[harmonic transition-state theory on r2SCAN+rVV10//rev-vdW-DF2] the reaction HI* → H* + I* on Mo(110) precovered with 2.3 (Cp) per nm², 1.75 nm² cell (remark: the same calculation in rev-vdW-DF2 missed its lab check on clean surfaces' barriers; the saddle is mainly another motion than the bond's breaking): log10(kf/s⁻¹) at 200 °C = 12.6, log10(kf/s⁻¹) at 300 °C = 12.7, log10(kf/s⁻¹) at 400 °C = 12.7, log10 of the reverse rate constant in s⁻¹ at 300 °C, per site at unit coverages = -11.2
[harmonic transition-state theory on optB88-vdW//rev-vdW-DF2] the reaction Ir(C2H4)2(acac)* + O* → Ir(C2H4)2* + CH3C(O)2CHC(CH3)O* on Ir(111) precovered with 7.4 O per nm², 1.61 nm² cell, acac: acetylacetonate (remark: the same calculation in rev-vdW-DF2 missed its lab check on clean surfaces' barriers; only an estimate, as no saddle converged; may be too fast, as any rise to the separated fragments isn't counted): log10 of the forward reaction rate per site in s⁻¹ at unit coverages and 200 °C = -8.7, log10 of the forward reaction rate per site in s⁻¹ at unit coverages and 300 °C = -4.5, log10 of the forward reaction rate per site in s⁻¹ at unit coverages and 400 °C = -1.5
[harmonic transition-state theory on RPBE//rev-vdW-DF2] the reaction HCOOH* → CHOH* + O* on Rh(111) precovered with 1.9 (EtCp) per nm², 1.57 nm² cell (remark: the reactant is unbound in this method, so this means little): log10(kf/s⁻¹) at 200 °C = 4.7, log10(kf/s⁻¹) at 300 °C = 6.1, log10(kf/s⁻¹) at 400 °C = 7.0
[harmonic transition-state theory on RPBE//rev-vdW-DF2] reaction Ru(Me-amd)2(CO)2* → Ru(Me-amd)(CO)2* + Me-amd* on Ru(10-15) precovered with 17.7 Si per nm², 1.69 nm² cell, Me-amd: N,N'-dimethylacetamidinate (remark: the surface itself rearranges; the layer is metastable; DFT didn't follow the whole path): log10(kf/s⁻¹) at 200 °C = 6.8, log10(kf/s⁻¹) at 300 °C = 7.7, log10(kf/s⁻¹) at 400 °C = 8.3, log10 of the probability of reaction per surface impingement from the gas at 300 °C = -14.5